DFT results

| compound | space group | theory | result |
|---|---|---|---|
| monoclinic TlNbOI4 | C2 | r2SCAN+rVV10 | DOS effective mass m*_DOS (holes) 0.95 m_e; effective density of states in the valence band at 300 K 2.3e+19 cm^-3; splitting of the top two valence bands 0.19 eV |
| Sc(NO3)3 | P21/c | r2SCAN+rVV10 | DOS effective mass m*_DOS (holes) 8.2 m_e; effective density of states in the valence band at 300 K 5.9e+20 cm^-3; splitting of the top two valence bands 0.00 eV |
| triclinic ZrI2 | P-1 | r2SCAN+rVV10 | DOS effective mass m*_DOS (holes) 9.4 m_e; effective density of states in the valence band at 300 K 7.3e+20 cm^-3; E(VB) − E(VB−1) in the spin channel of the valence-band maximum 0.00 eV |
| Mg3In2Cl8 | C2/m | r2SCAN+rVV10 | DOS effective mass m*_DOS (holes) 2.4 m_e; effective density of states in the valence band at 300 K 9.2e+19 cm^-3; splitting of the top two valence bands 0.14 eV |
| monoclinic GeSiSe3 | C2/m | r2SCAN+rVV10 | DOS effective mass m*_DOS (holes) 1.8 m_e; effective density of states in the valence band at 300 K 6e+19 cm^-3; splitting of the top two valence bands 0.37 eV |
| monoclinic TbBiI6 | C2 | r2SCAN+rVV10 | DOS effective mass m*_DOS (holes) 4.5 m_e; effective density of states in the valence band at 300 K 2.4e+20 cm^-3; splitting of the top two valence bands 0.02 eV |
| orthorhombic TiCl2F | Immm | r2SCAN+U+rVV10 | DOS effective mass m*_DOS (holes) 8.2 m_e; effective density of states in the valence band at 300 K 5.9e+20 cm^-3; E(VB) − E(VB−1) in the spin channel of the valence-band maximum 1.73 eV |
| monoclinic C6H6NNaO3S | P2_1/c | r2SCAN+rVV10 | DOS effective mass m*_DOS (holes) 10 m_e; effective density of states in the valence band at 300 K 8.4e+20 cm^-3; splitting of the top two valence bands 0.00 eV |